DFT results

phosphosilicate glass (P/Si molar ratio 0.125, simulated as Si₃₂P₄O₇₄), reaction P-O + H2S → P-SH + H-O of one molecule with one P-O bond, initial state with the molecule next to one representative site: d(P–O) = 1.58 Å, ∠P–O–P = 132°, attacked P neighbors 4 O, leaving O neighbors 2 P by r2SCAN+rVV10 (remark: the glass is a bond-switching model) => P···O separation of the attacked centre and the leaving atom 1.57 Å, distance of the molecule's sulfur atom from the attacked phosphorus atom 4.21 Å, internuclear distance r from the transferred H to the S of the attacking molecule 1.33 Å, separation between the departing oxygen and the hydrogen being transferred 4.25 Å
borophosphosilicate glass with three B and two P to 14 Si (modelled as Si28B6P4O75), reaction P-O + CH3OH → P-OCH3 + H-O of one molecule with one P-O bond, at one 1.58 Å bond picked for a low transition state, with the attacked P bonded to 4 O, and the leaving O to 1 P and 1 Si at an angle of 137° to the bond, in the product by r2SCAN+rVV10 (remark: the glass is a bond-switching model) => P···O separation of the attacked centre and the leaving atom 3.16 Å, distance of the molecule's oxygen atom from the attacked phosphorus atom 1.56 Å, internuclear distance r from the transferred H to the O of the attacking molecule 3.90 Å, separation between the departing oxygen and the hydrogen being transferred 0.99 Å